DFT results

LAK on r2SCAN geometries run on a-InGaZnO₄ (cooling rate 270 K/ps), Ga atom (bonded to 5 O; 3.39 Å from the defect) at interstitial H (charge -1; as H on metal; nearest metals Ga at 1.6 Å, Zn at 2.3 Å, Zn at 2.5 Å, In at 3.1 Å and Ga at 3.1 Å) (remark: such values missed their lab check; a learned potential made the glass; usually not the lowest form at this charge) finished: ⁷¹Ga quadrupole coupling constant (C_Q) = -17.2 MHz